Simulation summary

r²SCAN-D4//ωB97X-D3(BJ) predicts that the removal of one bromine atom from an isolated AlClBr molecule to leave AlCl (remark: not checked against measurements) has a BDE(0 K) of 2.70 eV.

DFT-r2SCAN predicts that an extra Ge atom in amorphous W2N (relaxed from the largest voids, mean over sites) (remark: this method missed its lab check; a learned potential made the glass; the glass settled further at some sites; single hops understate the barrier to diffusion) has a lowest single-hop migration barrier of 1.81 eV and a transition-state solution energy for the easiest hop, relative to bulk germanium of 2.54 eV.

scalar-relativistic r²SCAN gives a free pair of neutral bromine and barium atoms (lowest electronic state found, unrestricted calculation) a net number of unpaired electrons at 0.3 Å of 1, a net number of unpaired electrons at 0.35 Å of 1, a net number of unpaired electrons at 0.4 Å of 1, a net number of unpaired electrons at 0.45 Å of 1, a net number of unpaired electrons at 0.5 Å of 1 and a net number of unpaired electrons at 0.6 Å of 5.

HSE06 ΔSCF on r²SCAN geometries predicts that the nearest metal to an H on metal at an O vacancy holding one H (charge +1) in low-density amorphous InGaZnO4 (4.75 g/cm³) (remark: not checked against measurements; a learned potential made the glass; without the cell's charged background, about 0.2 eV higher per unit of positive charge) has a Zn 2p XPS binding-energy shift from the element's average in the defect-free film (mean over 4 Zn-occupied sites) of 0.30 eV, a lower end of the range of Zn 2p binding-energy shifts ΔE_b at 4 Zn sites (zero at the Zn mean of the film without defects) of -0.03 eV and a ΔBE(Zn 2p) relative to the Zn mean in the defect-free film (max of 4 Zn sites) of 0.58 eV.

DD-r²SCAN gives a Cd dopant on a Ga site (Cd_{Ga}) in hexagonal gallium nitride (lowest-energy configuration for each charge state) (remark: not checked against measurements) a lowest principal value of the force dipole tensor at defect charge q = -1, Fermi level at the top of the valence band (positive when it dilates the crystal) of 10.4 eV, an intermediate principal value of the force dipole tensor (elastic dipole, positive for dilation of the crystal) in the -1 charge state, E_F at the valence band top of 10.4 eV and a largest eigenvalue of the defect force-dipole tensor at charge -1, with the Fermi level at the valence band edge (positive when the defect expands the lattice) of 12.9 eV.

r²SCAN+rVV10 predicts that (Sc, F) co-doped rutile TiO2 with 1 Sc replacing Ti and 1 F replacing O in 8 formula units (most stable arrangement identified, unstressed, Imm2 (No. 44)) (remark: not checked against measurements) has an average Sc–ligand bond length of 2.066 angstrom, a shortest bond distance involving scandium of 2.035 angstrom, a CN_eff(Sc) of 6, a maximum displacement d_max of Sc from its ideal site of 0.07 angstrom, an average Ti–ligand bond length of 1.945 angstrom and a shortest bond distance involving titanium of 1.800 angstrom.

DD-RSH-CAM predicts that a C dopant on an O site (C_{O}) in α-alumina (remark: the host's gap may be too wide) has a (4+/0) level relative to the valence band maximum of 4.16 eV, a (4+/0) level's depth below the conduction band minimum of 5.82 eV, an acceptor ionization energy (0/1-) of 5.10 eV, a (0/1-) level's depth below the conduction band minimum of 4.88 eV, a (1-/2-) level relative to the valence band maximum of 6.92 eV and a (1-/2-) level's depth below the conduction band minimum of 3.06 eV.

transition-state theory on r²SCAN+rVV10 gives the reaction HfCpCl3 → Hf(C5H5)Cl2* + Cl* (HfCpCl3 = trichloro(cyclopentadienyl)hafnium) on bare Mo(110) (1.12 nm² cell, gas at 10 Pa) (remark: this method missed its lab check on sticking probabilities; an upper limit; no saddle was found; the adsorbed molecule has a nearly broken bond) a log10(r_net / s⁻¹) per site at 150 °C, competing reactions neglected of 4.1, a log10(r_net / s⁻¹) per site at 250 °C, competing reactions neglected of 4.1, a log10(r_net / s⁻¹) per site at 350 °C, competing reactions neglected of 4.1 and a log10(r_net / s⁻¹) per site at 450 °C, competing reactions neglected of 4.0.

r²SCAN+rVV10 predicts that the reaction Si-H + H2O → Si-OH + H2 of one molecule with one Si-H bond in non-crystalline SiC hydrogenated to 42 at.% H (cell formula Si40C44H60) (single 1.48 Å bond chosen as typical, d(Si–H) = 1.48 Å and d(Si–C) = 1.85, 1.87, 1.89 Å at the attacked Si, leaving H coordinated to 1 Si) (remark: this method missed its lab check on reaction energies; the glass is a bond-switching model) has an energy of reaction (referenced to the free gas and pristine glass, with the byproduct desorbed to the gas phase, negative when favorable) of -0.90 eV.

DFT-r2SCAN gives Pd impurity at the Σ9 (221)[1-10] symmetric tilt grain boundary in face-centered cubic Cu (solute at the most compressed Cu site of the GB, 1 atom per 0.77 nm²) (remark: this method missed its lab check) a segregation energy from substitutional solution in bulk copper (negative when the solute is bound) of 0.03 eV.

TASK gives an O vacancy near the interface of amorphous SiO2 on single-layer MoS2 (1.8 Å from interface 1 in a-SiO2, coordinated by 2 Si) (remark: one site in one model; shallow levels aren't counted) a stable charge state q for all Fermi levels in the gap of the MoS2 monolayer of 0.00 e.

HSE06 ΔSCF on r²SCAN+rVV10 geometries predicts that an O atom (in Cl2HMoO2; bonded to Mo) of reacted MoO2Cl2 (turned into Cl2HMoO2 (with H from the slab, on Si)) on fully H-covered Si(110) (one terminal H per top Si) (surface coverage 0.80 nm⁻²) (remark: not checked against measurements; other products may be lower; less sure, as electrons probably drifted into a level that the hole pulls down) has an O 1s core-level shift with respect to Mo-bound O in gaseous MoO2Cl2 of -2.45 eV.

DFT-HSE06 predicts that F on S's site in Ge4Se3S (P-1) (an ordered alloy) (remark: this method missed its lab check) has a q_max (stable charge states) of 1 e and a lowest value of q among the stable charge states of -1 e.

binary-encounter-Bethe (BEB) theory on Hartree-Fock orbitals with an ωB97M-V threshold predicts that gaseous FeCl2(CO)3 (name: tricarbonyldichloroiron) (remark: not checked against measurements; Hartree-Fock's electronic state may differ from DFT's; a ground state's spin is unsure) has a 10 eV total electron ionisation (EI) cross-section of 0.0678 Å², a 12 eV total electron ionisation (EI) cross-section of 0.360 Å², a 15 eV total electron ionisation (EI) cross-section of 2.07 Å², a 20 eV total electron ionisation (EI) cross-section of 4.93 Å², a 30 eV total electron ionisation (EI) cross-section of 10.1 Å² and a 50 eV total electron ionisation (EI) cross-section of 14.8 Å².

LAK ΔSCF on r²SCAN geometries gives the mean line of the regular N atoms inside the electrode in a stack of amorphous HfO2 and amorphous SiO2 between TiN(001) electrodes with 1.7 more O per nm² (remark: one small model of the interface) a N 1s core-electron binding energy (CEBE) from the Fermi level, with one-line calibration to experiment of 397.12 eV.

transition-state theory with Eckart tunneling on PW6B95-D3(BJ)//ωB97X-D3(BJ) predicts that the gas-phase reaction Ru(chd)(CO)2 + C6H5OH → RuH(OC6H5)(chd)(CO)2 (second reactant: a molecular model of a phenolic hydroxyl; surface modeled: an oxidised carbon mask, or a resist; chd: 1,3-cyclohexadiene) (remark: not checked against measurements) has a log₁₀ of the second-order rate constant (cm³ molecule⁻¹ s⁻¹) in the infinite-pressure limit at 100 °C of -27.8, a log₁₀ of the second-order rate constant (cm³ molecule⁻¹ s⁻¹) in the infinite-pressure limit at 200 °C of -25.5, a log₁₀ of the second-order rate constant (cm³ molecule⁻¹ s⁻¹) in the infinite-pressure limit at 300 °C of -23.9 and a log₁₀ of the second-order rate constant (cm³ molecule⁻¹ s⁻¹) in the infinite-pressure limit at 400 °C of -22.7.

DFT-r2SCAN predicts that an In atom (bonded to 5 O; 3.94 Å from the defect) at interstitial H (charge -1; as a hydroxyl; nearest metals In at 2.6 Å, In at 2.7 Å, In at 2.8 Å, In at 2.9 Å and In at 2.9 Å) in amorphous indium-zinc oxide (5:1 In:Zn) (remark: not checked against measurements; a learned potential made the glass; it may ionize in a larger cell; metals trap two of the electrons, and in HSE06 such forms are almost never as stable as charge +1; includes a lasting rearrangement of the glass; without the cell's charged background, about 0.2 eV higher per unit of positive charge; with the core hole its sign may differ) has an initial-state In 1s core-level shift (CLS) from the mean In binding energy in the defect-free film of -0.27 eV and an initial-state In 1s core-level binding energy shift relative to the same atom in the defect-free structure of -0.29 eV.

optB88-vdW//rev-vdW-DF2 gives the reaction N(CH3)3* → CH3N(CH2)CH3* + H* on Ir(111) (remark: not checked against measurements) a ΔE of reaction with adsorbates at infinite separation of -0.23 eV.

DD-r²SCAN gives B on Si's site next to a vacancy of Si in 4H-SiC (P63mc) (on the hexagonal site of Si and the hexagonal site of Si, net spin 1 μB at charge 0 and 0 μB at charge -1) (remark: the same atoms are lower as another defect; may be a broken-symmetry spin state; the spin is unsure) a mass-weighted structural difference ΔQ = (Σ m_i ΔR_i²)^½ between charge states 0 and -1 of 1.30 amu^½ Å and a maximum ionic displacement between the 0 and -1 charge states of 0.21 angstrom.

ωB97X-D3(BJ) predicts that gaseous TaCl2Br3⁻ (doublet, anion of: tribromodichlorotantalum) has a zero-point energy of 0.127 eV, a lowest harmonic vibrational frequency of 39 cm⁻¹ and a highest harmonic vibrational frequency of 376 cm⁻¹.

LDA on r²SCAN+rVV10 geometries gives a substrate-free HfO2 film 5 cation layers thick, cut parallel to the (-101) plane of the monoclinic P21/c crystal (clean surface) (remark: not checked against measurements) a surface energy per unit area (mean of both faces) of 1.72 J m⁻², an energy with respect to the bulk monoclinic (P21/c) phase of 744.1 meV per cation and a vacuum-level difference ΔE_vac between the two sides (absolute value) of 0.00 eV.

PBE0-D3(BJ)//ωB97X-D3(BJ) predicts that the reactant complex of the gas-phase reaction MoO2Br2 + Si(OH)3(Si(OH)3) → Mo(OSi(OH)3)2Br2 (singlet; second reactant: a molecular model of an oxygen vacancy, which is an Si-Si bond; surface modeled: silica) (remark: not checked against measurements) has a H_rel (298 K, separated reactants as zero) of -44.4 kJ/mol.

optB88-vdW//rev-vdW-DF2 gives the reaction CH3CH2C(O)CHCHCHCH* + O* → CH3CH2C(O)CCHCHCH* + OH* on Co(0001) (remark: not checked against measurements) a ΔE of reaction with adsorbates at infinite separation of 0.21 eV.

harmonic transition-state theory on optB88-vdW//rev-vdW-DF2 gives O atom transfer from adsorbed HCHO to the Si-terminated C54-TiSi2(111) surface, leaving CH2* (remark: the same calculation in rev-vdW-DF2 missed its lab check on barriers) a log10 of the forward rate coefficient in s⁻¹ at 200 °C of 7.8, a log10 of the forward rate coefficient in s⁻¹ at 300 °C of 8.8, a log10 of the forward rate coefficient in s⁻¹ at 400 °C of 9.4, a log₁₀(k_−1/s⁻¹), reverse step, per site with θ = 1 for each reacting adsorbate, T = 300 °C of -1.0 and a log10 γ at 300 °C, γ = reaction probability per gas-surface collision of 0.0.